DFT results

Crystal & Method & Remark & Result \\
\hline
ZrSiS (001)/CaMoO$_4$ (001) interface & r²SCAN+rVV10 & this method failed a lab check: work of separation & work per unit area to separate the interface into two free surfaces 1.15 J/m^2 \\
ErNiSb (100)/CaHBr (001) interface & r²SCAN+rVV10 & - & work per unit area to separate the interface into two free surfaces 0.48 J/m^2; shortest film–substrate distance 2.42 Å; interfacial dipole 0.54 eV \\
MoSe$_2$ (0001)/Gd$_3$BiO$_3$ (001) interface & r²SCAN+rVV10 & - & work per unit area to separate the interface into two free surfaces 0.71 J/m^2; shortest film–substrate distance 2.95 Å; interfacial dipole 2.18 eV \\
Yb (100)/HfS$_3$ (001) interface & r²SCAN+rVV10 & this method failed a lab check: work of separation & work per unit area to separate the interface into two free surfaces 2.22 J/m^2 \\
InN (10-10)/BaSiO$_3$ (001) interface & r²SCAN+rVV10 & - & work per unit area to separate the interface into two free surfaces 1.51 J/m^2; shortest film–substrate distance 2.16 Å; interfacial dipole 1.68 eV \\
PaAs (100)/SrBi$_2$Ta$_2$O$_9$ (100) interface & r²SCAN+rVV10 & this method failed a lab check: work of separation & work per unit area to separate the interface into two free surfaces 2.64 J/m^2 \\
P21/m HfTe3(001) on Pnma SrGd2O4(001) & r²SCAN+rVV10 & this method failed a lab check: work of separation & work per unit area to separate the interface into two free surfaces 0.51 J/m^2 \\
PrHg (111)/Ir (111) interface & r²SCAN+rVV10 & - & work per unit area to separate the interface into two free surfaces 3.27 J/m^2; shortest film–substrate distance 2.57 Å; contact potential across the interface -2.99 eV \\
TiSi$_2$ (111) [Fddd]/Nb$_5$B$_6$ (010) interface & r²SCAN+rVV10 & - & work per unit area to separate the interface into two free surfaces 4.24 J/m^2; shortest film–substrate distance 2.14 Å; contact potential across the interface 0.50 eV \\
YTaO$_4$ (001)/Ho$_2$O$_3$ (100) interface & r²SCAN+rVV10 & - & work per unit area to separate the interface into two free surfaces 1.65 J/m^2; shortest film–substrate distance 1.95 Å; interfacial dipole 0.46 eV \\
Pm-3m Ni3Ge(110) on C2/m CuAl(11-2) & r²SCAN+rVV10 & - & work per unit area to separate the interface into two free surfaces 4.39 J/m^2; shortest film–substrate distance 2.29 Å; contact potential across the interface -0.11 eV \\
trigonal La$_2$O$_3$ (0001)/InF$_3$ (0001) interface & r²SCAN+rVV10 & - & work per unit area to separate the interface into two free surfaces 1.15 J/m^2; shortest film–substrate distance 2.05 Å; interfacial dipole -0.73 eV \\